First-principles data

## Ni4RhHf (F-43m), substitutional Cu impurity at the Rh site, site fraction 1/4
r2SCAN+SOC results
average DOS within approximately ±0.4 eV of the Fermi level: 1.060 states/eV per atom

## MoSi2O6 (C2/c), neutral Cu interstitial defect, periodic cell with 36 atoms
PBEsol results
average DOS within approximately ±0.4 eV of the Fermi level: 0.203 states/eV per atom
spin polarization ratio near the Fermi energy: 12.25 %
largest atomic spin magnetic moment: 0.201 Bohr magnetons

## AlIn5N4As2 (P3m1), neutral missing N atom (site 1 of 4), periodic cell with 36 atoms
r2SCAN+D4 results
average DOS within approximately ±0.4 eV of the Fermi level: 0.190 states/eV per atom

## Hf2CaSrSb4 (P2/m)
revTPSS results
average DOS within approximately ±0.4 eV of the Fermi level: 0.253 states/eV per atom